DFT results

Task: estimate the r2SCAN result for RuPtBe2 (Fm-3m).
Answer: energy width of the hyperbolic regime 0.00 eV, chroma √(a*² + b*²) 20, perceptual lightness L* 78, color coordinate a* 5, b* value 20 and minimum plasma energy over polarizations 7.92 eV

Q: What does r2SCAN give for SrRh₂B₂ (Fddd)?
A: The energy width of the hyperbolic regime is 0.01 eV, the chroma √(a*² + b*²) is 3, the perceptual lightness L* is 75, the color coordinate a* is -2, the b* value is 2 and the minimum plasma energy over polarizations is 1.78 eV.

Task: estimate the r2SCAN result for ScNb₂AlC₂ (P6₃/mmc).
Answer: energy width of the hyperbolic regime 0.00 eV, chroma √(a*² + b*²) 10, perceptual lightness L* 75, color coordinate a* 0.00, b* value 10 and minimum plasma energy over polarizations 2.28 eV

Q: What does r2SCAN+rVV10 give for In₃Te₄ (R3̄m)?
A: The energy width of the hyperbolic regime is 0.40 eV, the chroma √(a*² + b*²) is 7, the perceptual lightness L* is 71, the color coordinate a* is 0.00, the b* value is -7 and the minimum plasma energy over polarizations is 1.61 eV.

Task: estimate the r2SCAN result for zirconium silicon telluride (ZrSiTe) (P4/nmm).
Answer: energy width of the hyperbolic regime 0.43 eV, chroma √(a*² + b*²) 4, perceptual lightness L* 68, color coordinate a* -2, b* value -4 and minimum plasma energy over polarizations 1.12 eV

Q: What does r2SCAN+rVV10 give for LiAuSn (P6₃/mmc)?
A: The energy width of the hyperbolic regime is 0.00 eV, the chroma √(a*² + b*²) is 1, the perceptual lightness L* is 86, the color coordinate a* is 0.00, the b* value is 1 and the minimum plasma energy over polarizations is 5.68 eV.

Q: What does r2SCAN+rVV10 give for Ti₂AuN (P6₃/mmc)?
A: The energy width of the hyperbolic regime is 0.00 eV, the chroma √(a*² + b*²) is 3, the perceptual lightness L* is 78, the color coordinate a* is -3, the b* value is 1 and the minimum plasma energy over polarizations is 2.22 eV.

Q: What does r2SCAN give for ScCu₂Si₂ (I4/mmm)?
A: The energy width of the hyperbolic regime is 0.00 eV, the chroma √(a*² + b*²) is 2, the perceptual lightness L* is 77, the color coordinate a* is 1, the b* value is 2 and the minimum plasma energy over polarizations is 4.21 eV.

Q: What does r2SCAN give for hafnium tritelluride (HfTe₃) (C2/m)?
A: The energy width of the hyperbolic regime is 0.79 eV, the chroma √(a*² + b*²) is 4, the perceptual lightness L* is 73, the color coordinate a* is -3, the b* value is 1 and the minimum plasma energy over polarizations is 0.33 eV.

Task: estimate the r2SCAN+D4 result for TiMoS (P4/nmm).
Answer: energy width of the hyperbolic regime 0.15 eV, chroma √(a*² + b*²) 2, perceptual lightness L* 76, color coordinate a* -2, b* value 1 and minimum plasma energy over polarizations 1.31 eV

Q: What does r2SCAN give for Mg₂Tl (Pnma)?
A: The energy width of the hyperbolic regime is 0.00 eV, the chroma √(a*² + b*²) is 1, the perceptual lightness L* is 91, the color coordinate a* is 0.00, the b* value is -1 and the minimum plasma energy over polarizations is 6.12 eV.

Q: What does r2SCAN+rVV10 give for Nb₂Se (P4/nmm)?
A: The energy width of the hyperbolic regime is 0.00 eV, the chroma √(a*² + b*²) is 5, the perceptual lightness L* is 76, the color coordinate a* is 1, the b* value is 5 and the minimum plasma energy over polarizations is 2.05 eV.

Task: estimate the r2SCAN+rVV10 result for SnTaS₂ (P6₃/mmc).
Answer: energy width of the hyperbolic regime 0.67 eV, chroma √(a*² + b*²) 11, perceptual lightness L* 70, color coordinate a* 7, b* value 8 and minimum plasma energy over polarizations 2.35 eV

Task: estimate the r2SCAN+rVV10 result for Na8OF3 (R-3m).
Answer: energy width of the hyperbolic regime 2.00 eV, chroma √(a*² + b*²) 33, perceptual lightness L* 82, color coordinate a* -5, b* value 33 and minimum plasma energy over polarizations 0.85 eV

Q: What does r2SCAN give for Lu₂Pt (Pnma)?
A: The energy width of the hyperbolic regime is 0.00 eV, the chroma √(a*² + b*²) is 6, the perceptual lightness L* is 76, the color coordinate a* is -3, the b* value is 5 and the minimum plasma energy over polarizations is 1.75 eV.

Task: estimate the r2SCAN result for ScGa₃Al₂ (P3̄m1).
Answer: energy width of the hyperbolic regime 0.00 eV, chroma √(a*² + b*²) 0.00, perceptual lightness L* 90, color coordinate a* 0.00, b* value 0.00 and minimum plasma energy over polarizations 4.22 eV

Task: estimate the r2SCAN result for Ca₃Cd₂ (P4/mbm).
Answer: energy width of the hyperbolic regime 0.00 eV, chroma √(a*² + b*²) 2, perceptual lightness L* 91, color coordinate a* 1, b* value 2 and minimum plasma energy over polarizations 4.23 eV

Q: What does r2SCAN give for nickel antimonide sulfide (NiSbS) (P2₁3)?
A: The energy width of the hyperbolic regime is 0.00 eV, the perceptual lightness L* is 72, the b* value is -6, the minimum plasma energy over polarizations is 2.47 eV and the visible light transmittance of a film 200 nm thick is 0.0 %.

Task: estimate the r2SCAN+rVV10 result for LuSbTe (P4/nmm).
Answer: energy width of the hyperbolic regime 0.68 eV, chroma √(a*² + b*²) 12, perceptual lightness L* 64, color coordinate a* 10, b* value -6 and minimum plasma energy over polarizations 1.16 eV

Task: estimate the r2SCAN result for LiRh₂P₂ (I4/mmm).
Answer: energy width of the hyperbolic regime 0.00 eV, chroma √(a*² + b*²) 11, perceptual lightness L* 77, color coordinate a* -10, b* value 3 and minimum plasma energy over polarizations 3.80 eV

Q: What does r2SCAN give for ThSbTe (P4/nmm)?
A: The energy width of the hyperbolic regime is 0.81 eV, the chroma √(a*² + b*²) is 9, the perceptual lightness L* is 65, the color coordinate a* is -2, the b* value is -9 and the minimum plasma energy over polarizations is 1.17 eV.

Task: estimate the r2SCAN result for LuRh₆SiAs₃ (P6̄m2).
Answer: energy width of the hyperbolic regime 0.00 eV, chroma √(a*² + b*²) 0.00, perceptual lightness L* 77, color coordinate a* 0.00, b* value 0.00 and minimum plasma energy over polarizations 2.90 eV

Q: What does r2SCAN give for YRu₂Si₂ (I4/mmm)?
A: The energy width of the hyperbolic regime is 0.00 eV, the chroma √(a*² + b*²) is 9, the perceptual lightness L* is 74, the color coordinate a* is -3, the b* value is 9 and the minimum plasma energy over polarizations is 4.21 eV.

Q: What does r2SCAN give for Be₂AlB₂ (I4/mmm)?
A: The energy width of the hyperbolic regime is 0.00 eV, the chroma √(a*² + b*²) is 16, the perceptual lightness L* is 73, the color coordinate a* is 13, the b* value is 9 and the minimum plasma energy over polarizations is 7.39 eV.